Compound; Space group; System; Theory; Result
TiV2O4; #62; -; r2SCAN+U; "maximum atomic magnetic moment μ_max 2.17 μ_B; Js 0.00 T; energy by which FM order is favored over the best competing order -64 meV per magnetic atom"
Ba2Zn2BrF7; #11; -; HSE06, on the structure from r2SCAN, of the electrons alone, at long wavelengths; "Δn (HSE06) 0.038; refractive index from the HSE06 hybrid functional 1.609"
ordered SiTe0.5Se1.5; #5; (100) facet; r2SCAN+rVV10; E_surf 0.4 J m-2
ZrTi2O3; #189; -; r2SCAN+U; "maximum atomic magnetic moment μ_max 0.70 μ_B; Js 0.00 T; magnitude of the spin polarisation P at the Fermi energy 0.00 %; energy by which FM order is favored over the best competing order -44.9 meV per magnetic atom"